According to PBE, a (112̄0) slab of beta-molybdenum diboride (4.5 Å film) has a specific surface energy of 2.99 J m⁻².

In experiments on the (110) surface of ZnTe (F-43m), the surface energy is 0.56 J/m² ((110) face, fracture energy, fracture experiments). At the WC level, a (110) slab of ZnTe (zinc telluride) (10.9 Å film) (remark: doubtful: it includes the strain energy of another functional's geometry) shows a specific surface energy of 0.40 J m⁻².

At the PBEsol level, a (010) slab of FeTaP (Pnma, orthorhombic) (7.1 Å film) (remark: doubtful: it includes the strain energy of another functional's geometry) shows a specific surface energy of 3.25 J m⁻².

At the PET-OMat-S (machine-learned potential) level, a (010) slab of GaIn₃N₄ (Cm, monoclinic) (5.2 Å film) shows a specific surface energy of 1.31 J m⁻².

According to PBEsol, a (101̄0) slab of AlSc₂ (P6₃/mmc, hexagonal) (4.2 Å film) has a specific surface energy of 1.59 J m⁻².

According to LDA, a (112̄0) slab of Sn₂CuAu (P3̄m1, trigonal) (8.6 Å film) (remark: doubtful: it includes the strain energy of another functional's geometry) has a specific surface energy of 1.12 J m⁻².

According to PBE, the (101) surface of Fe2B (I4/mcm) (6.4 Å film) (remark: doubtful: it includes the strain energy of another functional's geometry) has a specific surface energy of 2.61 J m⁻².

At the PBEsol level, a (112̄0) slab of AlGaAs₂ (P3m1, trigonal) (6.0 Å film) shows a specific surface energy of 0.72 J m⁻².

At the PBE level, a (112̄0) slab of BeGePAs (R3m, rhombohedral) (3.8 Å film) shows a specific surface energy of 0.58 J m⁻².

At the rev-vdW-DF2 level, the (110) surface of PtPd (I41/amd) (7.0 Å film) (remark: doubtful: it includes the strain energy of another functional's geometry) shows a specific surface energy of 2.15 J m⁻².

According to PET-OMat-S (machine-learned potential), a (010) slab of VTaP₂ (Imm2, orthorhombic) (8.2 Å film) has a specific surface energy of 2.54 J m⁻².

At the PBE level, a (110) slab of SnGaCo₂ (P4/mmm, tetragonal) (6.4 Å film) shows a specific surface energy of 0.89 J m⁻².

When the (0001) surface of Zn (P63/mmc) is measured, the surface energy is 0.575 J/m² (hcp, single crystal, (0001) face, cleavage). According to PBE+D3(BJ), a (0001) slab of hcp zinc (P6₃/mmc, hexagonal) (9.9 Å film) has a specific surface energy of 0.75 J m⁻².

According to SevenNet-l3i5 (machine-learned potential), the (11-20) surface of GaAlNAs (P3m1) (7.1 Å film) has a specific surface energy of 0.14 J m⁻².

According to r2SCAN, a (100) slab of beta-Ni₂ThP₂ (4.1 Å film) has a specific surface energy of 1.16 J m⁻².

According to PET-OMAD-S (machine-learned potential), a (010) slab of B₂NAs (C2/m, monoclinic) (6.6 Å film) has a specific surface energy of 0.52 J m⁻².

According to LDA, a (101̄0) slab of TaGeC₂ (P6₃mc, hexagonal) (11.3 Å film) has a specific surface energy of 1.92 J m⁻².

According to PET-OMat-S (machine-learned potential), a (010) slab of costibite cobalt antimony sulfide (9.6 Å film) has a specific surface energy of 1.19 J m⁻².

According to PET-OMat-S (machine-learned potential), a (100) slab of Ag₃Sb (Pmmn, orthorhombic) (9.8 Å film) has a specific surface energy of 0.44 J m⁻².

At the LDA level, a (110) slab of rock-salt cadmium telluride (12.9 Å film) (remark: doubtful: it includes the strain energy of another functional's geometry) shows a specific surface energy of 0.50 J m⁻².

At the RPBE level, the (100) surface of Pb6S5Se (C2/m) (6.4 Å film) (remark: doubtful: it includes the strain energy of another functional's geometry) shows a specific surface energy of 0.37 J m⁻².

According to PET-OMAD-S (machine-learned potential), a (100) slab of Pd₂LaGe₂ (I4/mmm, tetragonal) (4.3 Å film) has a specific surface energy of 1.10 J m⁻².

At the PET-OMAD-S (machine-learned potential) level, a (110) slab of W₄Nb (I4/mmm, tetragonal) (4.5 Å film) shows a specific surface energy of 3.12 J m⁻².

At the PBE level, a (110) slab of Pb₂SeTe (Pmc2₁, orthorhombic) (12.7 Å film) (remark: doubtful: it includes the strain energy of another functional's geometry) shows a specific surface energy of 0.07 J m⁻².